Simulation summary

DFT (r2SCAN) run on SrCaCu2Zn2 (P-3m1, trigonal) finished: wavelength of the reflectance dip = 520 nm, dip reflectivity R_dip = 67 %
DFT (r2SCAN) run on Y2CuSi3 (Fmmm, orthorhombic) finished: wavelength of the reflectance dip = 430 nm, dip reflectivity R_dip = 42 %